DFT results

| formula | symmetry | case | theory | result | measured |
|---|---|---|---|---|---|
| ScMg3B8 | P6/mmm, #191 | - | a learned potential, quasi-harmonic to first order, on a structure that the potential relaxed and DFT didn't | thermal expansion along c at 300 K by a learned potential 11.7 10⁻⁶/K | - |
| Rb3AsTe3 | C2/c | (010) surface | r2SCAN+rVV10 | surface energy 0.25 J/m2 | - |
| MgPo | P63/mmc | temperature: 900, bands: hse06, carriers: electrons, doping: 19 | phonons at Γ and the response to a field (r2SCAN+rVV10) | static permittivity, as AMSET was given it 24.4; polar phonon's effective energy 27 meV | - |
| BaCuGe | P63/mmc | (10-12) surface | DFT (PBEsol) | surface energy 0.67 J/m2 | - |
| Be2SiO4 | R-3, #148 | - | DFT (r2SCAN) | share of the positive part of the expansion at 300 K that modes with a negative Grüneisen parameter cancel, by r2SCAN 4 %; mean linear thermal expansion at 300 K in the full quasi-harmonic approximation by r2SCAN 3.1 10⁻⁶/K | linear thermal expansion coefficient = 6.4 10⁻⁶/K (phenacite) |
| Ca2LaTaO6 | P21, #4 | (001) face | DFT (r2SCAN) | surface energy 1.20 J/m2 | - |
| ScMnPd2 | P4/mmm, #123 | (111) face | DFT (r2SCAN) | surface energy 1.48 J/m2 | - |
| Ca3PtP2 | Pnma, #62 | (101) face | DFT (r2SCAN) | surface energy 0.68 J/m2 | - |